DFT results

r2SCAN+U predicts that NiCaO3 (R-3c) has an absolute value of eQV_zz/h at the nickel nucleus of 3.68 MHz, a Ni NQR frequency ν_NQR (highest line) of 1.84 MHz, a principal component of the electric field gradient at the oxygen site of 15.6 ×10²¹ V/m², an asymmetry parameter of the electric field gradient at O of 0.24, an absolute value of eQV_zz/h at the oxygen nucleus of 9.68 MHz and an O NQR frequency ν_NQR (highest line) of 2.87 MHz.
r²SCAN gives ScVMn4 (R3m) an absolute value of eQV_zz/h at the vanadium nucleus of 0.572 MHz and a V NQR frequency ν_NQR (highest line) of 0.123 MHz.